Computed values

| crystal | space group | system | functional | result |
|---|---|---|---|---|
| (0001)-oriented Mo2 N1 surface | P6_3/mmc | slab: large | RPBE | H adsorption energy (RPBE) -0.55 eV; N adsorption energy (RPBE) -1.12 eV; difference in energy of adsorption (H minus N) at the GGA-RPBE level 0.57 eV |
| (010)-oriented Fe1 Ga3 N3 O9 Zn8 surface | P1 | - | RPBE | H adsorption energy (RPBE) -0.34 eV; RPBE Ead(OH) -0.04 eV; E_ads(H) − E_ads(OH) (RPBE) -0.30 eV |
| (110)-oriented As8 Fe3 Mn1 surface | P2/m | slab: large | RPBE | H adsorption energy (RPBE) -0.04 eV; Cl adsorption energy (RPBE) -0.58 eV; difference in energy of adsorption (H minus Cl) at the GGA-RPBE level 0.54 eV |
| (101)-oriented Pd1 Se1 surface | P4_2/mmc | slab: large | RPBE | H adsorption energy (RPBE) 0.01 eV; RPBE Ead(CO) -0.97 eV; E_ads(H) − E_ads(CO) (RPBE) 0.98 eV |
| (010)-oriented Pt1 Sr4 surface | Cmce | - | RPBE | H adsorption energy (RPBE) -0.44 eV; RPBE Ead(CO) -0.32 eV; E_ads(H) − E_ads(CO) (RPBE) -0.12 eV |
| (001)-oriented Cu6 Pd25 S14 Tl1 surface | Cm | - | RPBE | H adsorption energy (RPBE) -0.01 eV |
| (10-12)-oriented As4 Co1 Mn3 surface | P-3m1 | slab: large | RPBE | H adsorption energy (RPBE) -0.07 eV; S adsorption energy (RPBE) -0.80 eV; difference in energy of adsorption (H minus S) at the GGA-RPBE level 0.73 eV |
| (010)-oriented Co2 Ge3 Sm3 surface | Cmcm | - | RPBE | H adsorption energy (RPBE) -0.50 eV; S adsorption energy (RPBE) -2.30 eV; difference in energy of adsorption (H minus S) at the GGA-RPBE level 1.80 eV |